Simulation summary

Crystal & Space group & Case & Method & Remark & E$_{sol}$ relative to the pure solute element [eV] \\
\hline
CrGe & P2$_{1}$3, #198 & dilute Ga solute & r²SCAN & it replaces Ge; with a chemical potential of 0.0 eV for the replaced atom & -0.17 \\
VGe2 & P6222 & dilute Ga solute & r²SCAN & it replaces Ge; with a chemical potential of 0.0 eV for the replaced atom & -0.22 \\
rock-salt TaC & Fm-3m, #225 & dilute Ir solute & r²SCAN & it replaces Ta; with a chemical potential of -1.38 eV for the replaced atom & 3.21 \\
NbCrGe & P-62m, #189 & dilute As solute & r²SCAN & it replaces Ge; with a chemical potential of -0.04 eV for the replaced atom & -0.52 \\
NbAs & I4$_{1}$md, #109 & dilute Ag solute & r²SCAN & it replaces Nb; with a chemical potential of -1.35 eV for the replaced atom & 2.40 \\
YB$_{4}$ & P4/mbm, #127 & dilute oxygen replacing boron & r²SCAN & with a chemical potential of -0.64 eV for the replaced atom & -0.35 \\
YB$_{12}$ & Fm-3m, #225 & dilute Al solute & r²SCAN & it replaces Y; with a chemical potential of -3.45 eV for the replaced atom & 2.36 \\
Ti7NbN8 & Fm-3m & dilute Cu solute & r²SCAN & it replaces Nb; with a chemical potential of -1.65 eV for the replaced atom & 1.22 \\
GdRu$_{2}$SiC & Cmcm, #63 & dilute Al solute & r²SCAN & it replaces Si; with a chemical potential of -2.25 eV for the replaced atom & -1.25 \\
Ba$_{4}$Rh$_{3}$NbO$_{12}$ & R-3m, #166 & dilute Cu solute & r²SCAN & it replaces Rh; with a chemical potential of -1.62 eV for the replaced atom & -0.45 \\
L12 MnNi$_{3}$ & - & dilute Al solute & r²SCAN & it replaces Mn; with a chemical potential of -0.81 eV for the replaced atom & -1.63 \\
Sr$_{3}$Ir$_{4}$Ga$_{4}$ & I-43m, #217 & dilute Sn solute & r²SCAN & it replaces Ga; with a chemical potential of -1.1 eV for the replaced atom & -0.83 \\
TaRhGe & Pnma & dilute Sr solute & r²SCAN & it replaces Ta; with a chemical potential of -0.65 eV for the replaced atom & 1.34 \\
L12 Cu$_{3}$Au & Pm-3m, #221 & dilute Zr solute & r²SCAN & it replaces Cu; with a chemical potential of -0.03 eV for the replaced atom & 0.10 \\
LiYbSb & Pnma, #62 & dilute Mn solute & r²SCAN & it replaces Yb; with a chemical potential of -1.77 eV for the replaced atom & 0.46 \\
ScCo$_{3}$C & Pm-3m, #221 & dilute Mn solute & r²SCAN & it replaces Sc; with a chemical potential of -0.83 eV for the replaced atom & 0.14 \\